DFT results

* Ir5 Nb3 (Fmm2, #42): r2SCAN shear elastic modulus 149 GPa, tensile modulus 382 GPa
* VO(AsO4) (P21/c): r2SCAN+rVV10 shear elastic modulus 28 GPa, tensile modulus 66 GPa
* As1 Ge8 Te1 (Cmc2_1, #36): r2SCAN+D4 shear elastic modulus 24 GPa, tensile modulus 60 GPa
* Ba1 Co1 N1 (Pnma, #62): r2SCAN shear elastic modulus 23 GPa, tensile modulus 61 GPa
* Al40 Bi1 N39 (Cm, #8): r2SCAN shear elastic modulus 123 GPa, tensile modulus 305 GPa
* Mg3In2Sn3As8 (P-42m): r2SCAN+rVV10 shear elastic modulus 25 GPa, tensile modulus 65 GPa
* gallium vanadate (I-43d, #220): r2SCAN shear elastic modulus 9 GPa, tensile modulus 26 GPa
* α-beryllium nitride: r2SCAN shear elastic modulus 201 GPa, tensile modulus 465 GPa
* O11 P2 W2 (P2_1/c, #14): r2SCAN+U shear elastic modulus 56 GPa, tensile modulus 134 GPa
* Al1 Li1 Sb1 Se2 Sr1 Yb1 (R-3m, #166): r2SCAN shear elastic modulus 32 GPa, tensile modulus 79 GPa
* As12 H14 Mn13 O38 (P-1, #2): r2SCAN+U+rVV10 shear elastic modulus 12 GPa, tensile modulus 31 GPa
* AgGaGe2O6 (C2/c): r2SCAN shear elastic modulus 52 GPa, tensile modulus 138 GPa